Simulation summary

HgP2 (space group Pna21), (100) surface, 19.6 Å film; PBEsol; ionization energy: 4.8 eV
W3MoS2Se6 (space group P-6m2), neutral Mo interstitial, 36-atom cell; r²SCAN+rVV10 (remark: doubtful); net spin moment of the cell: 0.417 μB; largest spin moment on one atom: 0.148 μB
ordered SrMg0.5Zn0.5(110) surface (space group P4/mmm, no. 123), 13.7 Å thin film; rev-vdW-DF2; density of states within about 0.2 eV of the Fermi level: 0.808 states/eV per atom
LaSSeTl (space group R3m, no. 160); LDA; hole mass (harmonic mean over directions): 0.399 m_e
CaScZnGa, (110) film, about 7 Å thick, with La for the outermost Ca; r2SCAN; density of states within about 0.2 eV of the Fermi level: 0.837 states/eV per atom
ordered Cs0.5K0.5InI2 (space group P2/m, no. 10), neutral antisite Cs on the K sublattice (Cs_K), 32-atom supercell; DD-RSH-CAM; theoretical widest gap near the Fermi level: 3.867 eV; theoretical gap between filled and empty levels: 3.867 eV
Ag2InSe2S (space group Cc), (010) surface, 18.7 Å film; PBEsol; work function: 5.7 eV
CNa(010) surface (space group Immm, no. 71), 10.8 Å thin film; HLE17; ionization energy: 6.3 eV